S substituting for Co at the coincidence interface of Si-terminated CoSi2(111) with bcc Ta(110), most stable site, one solute atom per 1.22 nm², matched at 5:8 surface cells, rotated by 24.7°, Ta strained by 0.5% and -1.5% by r2SCAN (remark: an idealized interface, with no sites tried inside the Ta) → minimum S-Ta distance from the solute 2.36 angstrom, minimum S-Si distance from the solute 2.55 angstrom, Bader charge of the S solute -1.10 e, Voronoi atomic volume of segregated S 16.7 Å3